According to GGA-PBEsol, orthorhombic PtSi(100) surface (11.2 Å thick) has an average distance from each atom to its closest neighbor of 2.391 angstrom, a film thickness measured between the outermost atomic centers of 10.12 angstrom and a minimum atomic pair distance r_min of 2.341 angstrom. At the GGA-PBE level, the (010) surface of TaVO5 (space group P21/m) (5.6 Å film) shows an average distance from each atom to its closest neighbor of 1.775 angstrom, a film thickness measured between the outermost atomic centers of 5.537 angstrom and a minimum atomic pair distance r_min of 1.587 angstrom. According to GGA-PBEsol, the (10-10) surface of Al2Cu (space group P-3m1) (14.7 Å film) has an average distance from each atom to its closest neighbor of 2.496 angstrom, a film thickness measured between the outermost atomic centers of 13.56 angstrom and a minimum atomic pair distance r_min of 2.465 angstrom. At the GGA-PBEsol level, PdScZn(100) surface (space group Cmcm) (6.4 Å thick) shows an average distance from each atom to its closest neighbor of 2.635 angstrom, a film thickness measured between the outermost atomic centers of 4.133 angstrom and a minimum atomic pair distance r_min of 2.598 angstrom. According to GGA-PBE, the (100) surface of CoFe (space group Cmmm) (8.5 Å film) has an average distance from each atom to its closest neighbor of 2.398 angstrom, a film thickness measured between the outermost atomic centers of 7.008 angstrom and a minimum atomic pair distance r_min of 2.370 angstrom. According to GGA-PBE, the (100) surface of PbSbO2Cl (space group Cmcm) (11.4 Å film) has an average distance from each atom to its closest neighbor of 2.311 angstrom, a film thickness measured between the outermost atomic centers of 11.96 angstrom and a minimum atomic pair distance r_min of 1.981 angstrom. At the PBE+D3(BJ) level, a sheet of PtS4Sn (space group C2/m) (2 layers thick) shows an average distance from each atom to its closest neighbor of 2.445 angstrom, a z_max − z_min of the atomic positions of 8.681 angstrom and an average spacing between neighboring layers of 5.548 angstrom. According to GGA-PBE, MgO2Zn(010) surface (space group C2/m) (7.6 Å thick) has an average distance from each atom to its closest neighbor of 2.055 angstrom, a film thickness measured between the outermost atomic centers of 6.066 angstrom and a minimum atomic pair distance r_min of 1.982 angstrom. At the r²SCAN level, double perovskite Ba2O6TaY(110) surface (space group Fm-3m) (6.0 Å thick) shows an average distance from each atom to its closest neighbor of 2.111 angstrom, a film thickness measured between the outermost atomic centers of 5.112 angstrom and a minimum atomic pair distance r_min of 1.849 angstrom. According to GGA-PBE, a (110) film of InP (about 8 Å thick, with nitrogen in place of the outermost phosphorus) has an average distance from each atom to its closest neighbor of 2.289 angstrom, a z_max − z_min of the atomic positions of 5.446 angstrom and a distance from a substituted site to the nearest host atom in the film of 2.152 angstrom. According to GGA-PBE, MoSi6W2(100) surface (space group Fmmm) (6.8 Å thick) has an average distance from each atom to its closest neighbor of 2.551 angstrom, a film thickness measured between the outermost atomic centers of 4.623 angstrom and a minimum atomic pair distance r_min of 2.522 angstrom. At the GGA-PBEsol level, CoCu2(100) surface (space group C2/m) (18.4 Å thick) shows an average distance from each atom to its closest neighbor of 2.448 angstrom, a film thickness measured between the outermost atomic centers of 16.40 angstrom and a minimum atomic pair distance r_min of 2.374 angstrom. At the GGA-PBE level, rutile GeO2(100) surface (space group P42/mnm) (11.2 Å thick) shows an average distance from each atom to its closest neighbor of 1.875 angstrom, a film thickness measured between the outermost atomic centers of 10.92 angstrom and a minimum atomic pair distance r_min of 1.836 angstrom. According to r²SCAN, AlInP2(100) surface (space group P-4m2) (10.0 Å thick) has an average distance from each atom to its closest neighbor of 2.418 angstrom, a film thickness measured between the outermost atomic centers of 8.674 angstrom and a minimum atomic pair distance r_min of 2.319 angstrom. According to GGA-PBEsol, the (11-20) surface of In3AlP4 (space group P3m1) (8.1 Å film) has an average distance from each atom to its closest neighbor of 2.447 angstrom, a film thickness measured between the outermost atomic centers of 6.718 angstrom and a minimum atomic pair distance r_min of 2.310 angstrom. According to GGA-PBE, BaOPbSr2 (space group P4/mmm) has an average distance from each atom to its closest neighbor of 2.867 angstrom, an a of 5.269 angstrom and a Sr–neighbour distance averaged over the 2 closest atoms of 2.635 angstrom. According to GGA-PBEsol, InLa2Ni2(100) surface (space group P4/mbm) (7.5 Å thick) has an average distance from each atom to its closest neighbor of 2.574 angstrom, a film thickness measured between the outermost atomic centers of 6.474 angstrom and a minimum atomic pair distance r_min of 2.426 angstrom. According to GGA-PBEsol, C54 Si2Ti(001) surface (8.5 Å thick) has an average distance from each atom to its closest neighbor of 2.501 angstrom, a film thickness measured between the outermost atomic centers of 6.396 angstrom and a minimum atomic pair distance r_min of 2.477 angstrom. According to GGA-PBE, the (100) surface of SrAgCoAs2 (space group P4/nmm) (6.5 Å film) has an average distance from each atom to its closest neighbor of 2.583 angstrom, a film thickness measured between the outermost atomic centers of 4.566 angstrom and a minimum atomic pair distance r_min of 2.299 angstrom. According to r2SCAN+D3(BJ), a sheet of MoSeS (space group C2/m) (1 layer) has an average distance from each atom to its closest neighbor of 2.440 angstrom, a z_max − z_min of the atomic positions of 3.420 angstrom, an a of 3.237 angstrom and a b-axis lattice constant of 5.594 angstrom. At the GGA-PBEsol level, the (010) surface of CuAl3 (space group C2/m) (4.2 Å film) shows an average distance from each atom to its closest neighbor of 2.635 angstrom, a film thickness measured between the outermost atomic centers of 2.900 angstrom and a minimum atomic pair distance r_min of 2.443 angstrom. At the GGA-PBEsol level, the (010) surface of Si2N2O (space group Cmc21) (5.5 Å film) shows an average distance from each atom to its closest neighbor of 1.634 angstrom, a film thickness measured between the outermost atomic centers of 4.231 angstrom and a minimum atomic pair distance r_min of 1.611 angstrom. At the GGA-PBE level, vacancy-ordered double perovskite Cl6Rb2Te(111) surface (6.1 Å thick) shows an average distance from each atom to its closest neighbor of 2.763 angstrom, a film thickness measured between the outermost atomic centers of 2.938 angstrom and a minimum atomic pair distance r_min of 2.566 angstrom. According to PBE+D3(BJ), a sheet of TiVSnS6 (space group Cm) (1 layer) has an average distance from each atom to its closest neighbor of 2.403 angstrom, a z_max − z_min of the atomic positions of 2.963 angstrom, an a of 3.422 angstrom and a b-axis lattice constant of 18.10 angstrom.